DFT results

IrCo<sub>3</sub>Al<sub>4</sub> (P4/mmm, #123) by GGA-PBEsol => lattice parameter a 4.061 Å, c 5.744 Å